Computed values

Task: estimate the r2SCAN result for orthorhombic NZnZr₃ (space group Cmcm, orthorhombic).
Answer: V/N 17 Å³/atom

Task: estimate the PBE result for rhombohedral vanadium trichloride (VCl₃) (space group R3̄, rhombohedral).
Answer: mass per unit volume 2.31 g cm⁻³, ΔE vs. competing phases -38 meV/atom, atomisation energy per atom 3.72 eV/atom and DOS at the Fermi level 0.65 per eV per atom

Q: What does r2SCAN give for cubic BCo₃Y (space group Pm3̄m, cubic) (spin polarization neglected)?
A: The mass per unit volume is 7.60 g cm⁻³, the atomisation energy per atom is 5.02 eV/atom and the DOS at the Fermi level is 1.213 per eV per atom.

Task: estimate the r2SCAN result for monoclinic CaO₆OsPb₂ (space group P2₁/c, monoclinic).
Answer: mass per unit volume 8.86 g cm⁻³, ΔE vs. competing phases -13 meV/atom, atomisation energy per atom 4.95 eV/atom and DOS at the Fermi level 0.21 per eV per atom

Task: estimate the r²SCAN+rVV10 result for orthorhombic lithium rhenate(VII) (LiReO₄) (space group Cmcm, orthorhombic).
Answer: theoretical energy gap 4.4 eV

Task: estimate the r2SCAN result for triclinic Li₃O₁₃Sb₅ (space group P1, triclinic).
Answer: formation energy from the elements -1.7 eV/atom

Task: estimate the r²SCAN+rVV10 result for hexagonal NaPbPt₃Tl (space group P6₃/mmc, hexagonal).
Answer: formation energy from the elements -0.2 eV/atom

Task: estimate the r2SCAN result for tetragonal AlGe₂Yb₂ (space group P4/mbm, tetragonal).
Answer: magnetization M 0.0 μB/atom